Relaxed structures from a DFT study of interstitial H near the interface of SiO2 on Ge(001)

They can include metastable forms and reference structures, such as a clean host or a free molecule. Learned potentials proposed many of the starting structures, and made any amorphous part.

A periodic cell (Ge192H9O142Si60, charge -1), relaxed in HSE06:
403
Lattice="11.3532 11.3532 0 -11.3532 11.3532 0 -0.0758 -0.4005 28.642" pbc="T T T"
O -0.028 5.696 0.389
O -5.707 11.203 0.391
O 5.625 11.202 0.386
O 0.008 17.051 0.384
Ge -1.506 10.113 0.621
Ge 9.814 10.058 0.627
Ge -4.427 6.868 0.806
Ge -1.079 4.371 0.887
Ge -1.027 15.7 0.853
Ge -4.38 18.204 0.946
Ge 3.664 3.681 1.018
Ge -6.849 10.039 1.039
Ge -4.641 12.449 1.047
Ge 6.699 12.441 1.039
Ge 1.148 6.787 1.125
Ge 4.527 10.007 1.065
Ge -9.353 13.192 1.09
Ge 2.019 13.179 1.118
Ge 3.664 15.026 1.061
Ge 1.161 18.133 1.159
Ge -0.176 8.571 2.143
Ge -2.92 5.465 2.156
Ge -2.825 16.817 2.197
Ge -0.172 19.916 2.164
Ge 0.056 2.723 2.297
Ge -5.715 8.325 2.321
Ge 8.447 11.241 2.271
Ge -2.9 11.252 2.275
Ge -5.872 14.087 2.344
Ge 0.073 14.072 2.309
Ge 2.734 5.461 2.403
Ge 5.664 8.329 2.388
Ge -8.5 11.288 2.366
Ge 2.866 11.263 2.374
Ge 5.477 14.061 2.371
Ge 2.73 16.801 2.441
Ge -1.537 7.024 3.57
Ge 1.326 9.831 3.646
Ge -4.305 15.472 3.646
Ge -1.49 18.367 3.622
Ge 1.332 21.191 3.644
Ge 4.179 6.932 3.735
Ge -4.258 9.762 3.711
Ge -1.455 12.671 3.658
Ge 9.89 12.669 3.651
Ge 7.029 15.461 3.657
Ge 4.19 18.287 3.724
Ge 7.103 9.778 3.753
Ge 1.329 4.122 3.861
Ge -7.12 12.632 3.859
Ge 4.228 12.608 3.881
Ge 1.332 15.459 3.891
Ge -0.133 5.622 5.099
Ge -2.874 8.355 5.133
Ge 2.73 8.389 5.092
Ge -0.057 11.242 5.104
Ge 11.297 11.246 5.102
Ge -2.898 14.065 5.094
Ge 8.457 14.065 5.094
Ge -5.71 16.881 5.116
Ge 5.639 16.885 5.118
Ge -0.106 16.967 5.141
Ge 2.743 19.748 5.085
Ge -5.682 11.181 5.165
Ge 5.672 11.181 5.199
Ge -8.574 14.05 5.224
Ge 2.783 14.035 5.243
Ge -2.861 19.707 5.154
Ge -1.515 4.171 6.518
Ge -4.313 6.956 6.536
Ge 1.322 6.986 6.543
Ge -7.172 9.784 6.527
Ge -1.462 9.8 6.528
Ge 4.171 9.776 6.539
Ge -1.515 15.516 6.529
Ge -4.316 18.307 6.546
Ge -1.45 21.156 6.54
Ge 1.338 1.281 6.576
Ge -4.281 12.633 6.552
Ge 1.335 12.623 6.587
Ge 7.073 12.643 6.565
Ge -7.129 15.483 6.571
Ge 4.226 15.483 6.574
Ge 1.35 18.343 6.556
Ge -0.081 2.745 7.933
Ge 2.769 5.555 7.949
Ge -5.745 8.367 7.934
Ge 5.597 8.36 7.946
Ge -0.083 14.089 7.941
Ge -2.917 5.552 7.98
Ge -0.071 8.4 7.991
Ge -8.585 11.206 7.964
Ge -2.88 11.208 7.962
Ge 2.761 11.199 7.976
Ge 8.477 11.213 7.965
Ge -5.718 14.048 7.979
Ge 5.636 14.058 7.988
Ge -2.916 16.899 7.987
Ge 2.784 16.908 7.959
Ge -0.053 19.754 7.995
Ge 9.877 12.67 9.348
Ge 1.355 4.128 9.373
Ge -1.502 6.972 9.403
Ge 4.188 6.96 9.376
Ge -4.34 9.793 9.353
Ge 1.341 9.815 9.416
Ge 7.012 9.793 9.35
Ge -7.16 12.621 9.379
Ge 4.189 12.626 9.377
Ge -1.478 12.658 9.353
Ge -4.317 15.475 9.407
Ge 1.36 15.477 9.371
Ge 7.037 15.49 9.408
Ge -1.49 18.321 9.4
Ge 4.212 18.315 9.369
Ge 1.359 21.174 9.413
Ge -0.079 -0.073 10.79
Ge 2.768 2.685 10.796
Ge -0.062 5.545 10.799
Ge 5.596 5.537 10.805
Ge -8.538 8.392 10.773
Ge -2.942 8.403 10.81
Ge 2.781 8.387 10.787
Ge 8.416 8.399 10.797
Ge -5.749 11.194 10.8
Ge 5.599 11.198 10.79
Ge -0.083 11.276 10.806
Ge -2.891 14.034 10.794
Ge 2.769 14.04 10.802
Ge 8.462 14.05 10.787
Ge -0.048 16.893 10.799
Ge 5.606 16.903 10.818
Ge -1.465 4.088 12.207
Ge 4.199 4.086 12.208
Ge 1.367 6.983 12.186
Ge 6.992 6.981 12.226
Ge -7.169 9.795 12.249
Ge 4.171 9.802 12.232
Ge -1.549 9.885 12.191
Ge 9.812 9.885 12.171
Ge -4.312 12.603 12.194
Ge 7.037 12.616 12.173
Ge -1.453 15.428 12.2
Ge 4.203 15.447 12.211
Ge 1.409 18.334 12.157
Ge 1.341 1.296 12.256
Ge -4.364 6.996 12.252
Ge 1.346 12.65 12.266
Ge -0.026 19.843 13.446
Ge -0.071 8.49 13.503
Ge -2.907 16.854 13.538
Ge -2.916 5.513 13.561
Ge 2.774 5.521 13.577
Ge -5.719 13.987 13.611
Ge 5.636 13.991 13.608
Ge 2.795 16.889 13.591
Ge -0.082 2.69 13.707
Ge -5.788 8.402 13.73
Ge 5.552 8.389 13.679
Ge -8.626 11.184 13.671
Ge -2.959 11.239 13.72
Ge 2.737 11.191 13.684
Ge 8.386 11.246 13.681
Ge -0.068 14.048 13.721
Ge -1.395 18.339 14.73
Ge -1.445 6.989 14.816
Ge -4.288 4.068 14.989
Ge -7.201 12.61 15.036
Ge -4.275 15.418 14.981
Ge -1.525 1.274 15.142
Ge 1.308 4.213 15.064
Ge 4.11 6.955 15.063
Ge 1.324 9.758 15.114
Ge 6.937 9.82 15.107
Ge 4.164 12.627 15.052
Ge 1.32 15.589 15.071
Ge 4.123 18.309 15.111
Ge 1.318 21.103 15.101
Ge -4.395 9.821 15.184
Ge -1.51 12.633 15.166
Ge -2.656 19.83 16.107
Ge 0.362 6.178 16.211
Ge 0.345 17.543 16.224
Ge 3.013 2.991 16.297
Ge 5.447 5.3 16.272
Ge 2.227 7.851 16.342
Ge -2.666 8.472 16.274
Ge 3.028 14.373 16.312
Ge 5.475 16.659 16.337
Ge -2.574 3.067 16.414
Ge -2.577 14.419 16.434
Ge 2.215 19.21 16.355
Ge -0.349 10.919 16.527
Ge 10.969 10.9 16.493
H -1.481 4.133 16.55
Ge -5.86 11.277 16.582
Ge 5.516 11.253 16.558
H -1.491 15.489 16.58
O 4.214 4.17 16.812
O -1.437 9.577 16.844
O -1.494 20.931 16.821
O 4.233 15.534 16.894
O 6.601 12.378 17.375
O -4.877 12.481 17.406
O -3.102 18.796 17.436
O -4.898 5.696 17.771
O -0.487 6.037 17.768
O -3.096 7.65 17.761
H 2.544 8.173 17.801
O 2.421 13.7 17.839
O -5.041 17.036 17.758
O -0.497 17.385 17.781
H 2.514 19.558 17.811
O 2.494 2.374 17.872
O -6.778 10.43 17.863
O 4.599 10.441 17.856
O 5.818 8.179 18.043
O -2.994 2.731 18.103
O -5.659 8.097 18.123
O -2.993 14.051 18.115
O -0.112 0.001 18.186
O -0.063 11.35 18.225
Si 6.966 7.055 18.305
Si -4.428 7.087 18.454
Si 7.044 13.307 18.626
Si -4.356 13.372 18.659
O 1.312 15.901 18.729
O 1.261 4.503 18.767
Si 5.203 9.373 18.931
Si -6.189 9.376 18.952
O 5.894 14.342 19.042
O -5.412 14.487 19.093
Si 2.21 14.634 19.139
Si 2.298 3.335 19.157
Si 0.151 5.589 19.181
Si 0.167 16.942 19.187
O 8.939 10.549 19.361
O -2.396 10.639 19.362
Si -0.79 10.744 19.548
Si 10.538 10.747 19.521
O 3.621 4.09 19.652
O -4.931 9.997 19.721
O 3.57 15.255 19.704
O 6.382 10.029 19.786
O -3.9 18.343 19.833
O 0.823 6.88 19.886
O 4.106 8.774 19.936
O -0.289 9.245 19.87
O 0.824 18.25 19.881
O -0.248 20.634 19.864
O -7.272 8.843 20.007
O -4.126 12.466 19.966
O 7.317 12.459 19.958
O -0.97 4.932 20.119
O -4.097 7.029 20.056
Si -3.731 10.93 20.212
Si 7.635 10.906 20.235
Si 5.078 15.108 20.179
Si -6.237 15.285 20.211
O -0.872 16.214 20.155
O 1.564 13.784 20.348
O 1.741 2.43 20.372
O 5.59 16.595 20.451
O -5.717 16.751 20.57
O -0.521 0.407 20.744
Si 0.525 8.205 20.762
O -0.456 11.686 20.814
Si 0.507 19.565 20.771
O -3.313 16.02 20.995
Si -4.279 17.331 21.058
O -1.804 2.657 21.21
Si -4.483 5.892 21.153
O 1.898 8.909 21.249
O -1.772 13.928 21.172
Si -1.787 4.266 21.33
O -3.293 4.817 21.277
Si -1.819 15.545 21.279
O 1.866 20.267 21.308
Si -7.962 8.405 21.396
Si 3.428 8.393 21.351
O 3.342 6.785 21.559
O 5.134 14.398 21.629
O -6.269 14.465 21.608
O 3.315 18.143 21.584
O -3.508 10.655 21.778
O 7.87 10.678 21.801
Si -0.914 1.474 21.881
Si 1.656 2.911 21.916
O 1.682 4.556 21.867
Si -0.901 12.783 21.908
Si 1.594 14.261 21.9
O 1.638 15.903 21.86
O -0.261 7.726 22.1
O -0.31 19.075 22.076
O 0.374 2.182 22.539
Si 2.643 5.703 22.544
Si 2.586 17.049 22.545
O -4.232 18.039 22.453
O -7.162 9.111 22.61
O 4.205 9.141 22.552
O 0.357 13.521 22.598
O -1.066 4.635 22.734
O -4.893 6.385 22.65
O 2.881 13.786 22.733
O -1.283 15.951 22.745
O -8.461 13.788 22.819
Si 4.224 14.654 22.945
Si -7.11 14.664 22.971
O -1.702 12.021 23.09
O 9.667 12.071 23.08
Si -3.191 11.418 23.166
Si 8.181 11.452 23.182
O 3.793 16.197 23.228
O 3.803 4.841 23.266
O -4.21 12.643 23.396
O 7.168 12.695 23.401
O 1.713 6.573 23.539
O 4.846 11.545 23.541
O 1.621 17.885 23.535
Si 0.34 7.435 23.58
O -6.539 11.518 23.631
Si 0.224 18.737 23.571
H 5.379 6.532 23.871
Si -7.034 10.018 23.945
Si 4.364 10.042 23.888
O -3.059 5.354 24.147
Si -1.471 5.183 24.191
Si -4.328 6.321 24.177
Si 5.787 12.655 24.23
O -6.25 14.091 24.186
O 5.068 14.098 24.18
Si -1.728 16.539 24.188
Si -4.548 17.781 24.198
O 0.61 8.863 24.269
Si -5.566 12.64 24.267
O -3.313 16.64 24.27
O 0.544 20.151 24.285
O -0.737 6.598 24.437
O -3.408 10.355 24.359
O 7.971 10.418 24.386
O -0.91 17.937 24.367
O -3.864 7.806 24.557
O -8.498 10.137 24.598
O 2.904 10.202 24.554
O 7.532 7.84 24.659
O -5.891 9.396 24.924
O 5.492 9.471 24.895
Si -4.29 9.247 25.128
Si 7.091 9.279 25.14
Si -9.772 9.46 25.308
Si 1.653 9.528 25.293
O -1.147 4.178 25.419
O -5.251 5.724 25.39
O -1.234 15.577 25.412
O -5.233 12.365 25.829
O 6.083 12.386 25.804
O -5.107 17.264 25.823
O -3.014 13.777 26.11
O 8.288 13.82 26.074
O 2.252 8.362 26.238
O -10.575 10.551 26.206
O 0.835 10.605 26.193
O 2.18 19.65 26.263
Si -2.165 3.713 26.59
H -1.753 7.873 26.637
Si -2.122 15.028 26.642
H -1.817 19.208 26.649
O -3.86 9.288 26.697
O 7.503 9.418 26.721
Si -4.833 4.988 26.793
Si -4.437 13.402 26.792
Si 6.871 13.418 26.765
O -3.204 4.936 26.939
O -5.307 14.762 26.93
O 6.006 14.804 26.871
Si -4.764 16.311 27.023
O -3.135 16.156 27.239
Si 8.557 8.5 27.541
Si -2.72 8.509 27.555
Si 2.454 8.351 27.829
Si -10.562 10.838 27.8
Si 0.837 10.869 27.791
Si 2.442 19.705 27.846
O -1.424 3.258 27.941
O -1.251 14.532 27.917
O -5.42 5.772 28.09
O -9.715 12.185 28.074
O 1.691 12.206 28.087
H 3.906 3.619 28.213
O 3.956 8.741 28.25
O -7.41 8.822 28.188
O -4.08 12.753 28.219
O 7.196 12.82 28.212
H 3.931 14.986 28.265
O 2.017 6.913 28.375
O -9.892 9.501 28.483
O 1.494 9.522 28.464
O -0.584 11.02 28.54
O -5.391 16.843 28.453
O 2.106 18.27 28.464
O -3.329 7.476 28.618
O 10.726 10.984 28.554
O -3.495 18.837 28.552
